Computed values

r2SCAN gives Ag2SrSi2 (101) (I4/mmm, tetragonal) (terminated by a half layer of Sr over Ag) a work function of 2.4 eV.

r2SCAN gives F(O)-N(O) in β-gallia (C2/m, monoclinic) a metastable (2+/3+) level relative to the valence band maximum of -0.65 eV.

r2SCAN gives the (10-14) surface of TaNbC2 (R-3m) (ending in TaNbC2 over TaNbC2) a work function of 3.6 eV.

HSE06 predicts that C(O)-Sr(Zr) in monoclinic zirconium oxide (P2_1/c, monoclinic) (remark: shallow levels aren't counted) has a lowest stable net charge of -4 e.

r2SCAN predicts that SnCuY3S7 (10-10) (P6_3, hexagonal) (terminated by S over S and Y) has a calculated band gap at the surface of 1.84 eV.

r2SCAN predicts that a self-trapped electron in AuInS (P21/c) (remark: no self-trapped carrier was found) has a self-trapping energy of 0.00 eV.

r2SCAN predicts that the (100) surface of MgTiIrAl (F-43m) (ending in half a plane of TiAl over MgIr) has a work function of 3.7 eV.

r2SCAN gives L12 scandium trialuminide (111) (Pm-3m, cubic) (terminated by ScAl3 over ScAl3) a work function of 4.4 eV.